Calculated properties

Pt adsorbed on free-standing monolayer 1T-PtSe2 by HSE06 (remark: not checked against measurements) → binding energy of the free neutral atom to the sheet (positive if bound) 2.67 eV
C adatom defect in free-standing monolayer WSe2 (2H phase) by rev-vdW-DF2 (remark: the same atoms are lower as another defect; not checked against measurements) → binding energy of the free neutral atom to the sheet (positive if bound) 1.85 eV
an adatom of Br on free-standing monolayer 2H-MoS2 by rev-vdW-DF2 (remark: not checked against measurements) → binding energy of the free neutral atom to the sheet (positive if bound) 0.81 eV
N interstitial inside the layer of free-standing monolayer 2H-WS2 by r2SCAN+rVV10 (remark: the same atoms are lower as another defect; not checked against measurements) → binding energy of the free neutral atom to the sheet (positive if bound) 1.06 eV
Na adatom defect in free-standing monolayer MoTe2 (2H phase) by r2SCAN+rVV10 (remark: not checked against measurements) → binding energy of the free neutral atom to the sheet (positive if bound) 1.20 eV
potassium adatom on a single layer of InSe in vacuum, with no substrate by r2SCAN+rVV10 (remark: depends on the cell's size; not checked against measurements) → binding energy of the free neutral atom to the sheet (positive if bound) 1.94 eV
Co adatom defect in free-standing monolayer MoSe2 (2H phase) by r2SCAN+rVV10 (remark: not checked against measurements) → binding energy of the free neutral atom to the sheet (positive if bound) 2.01 eV